First-principles data

When the B2 adsorbate on Ru(0001) is calculated with rev-vdW-DF2, the shortest bond from adsorbate B to surface Ru is 2.02 Å and the B-B bond length within the adsorbate is 1.67 Å.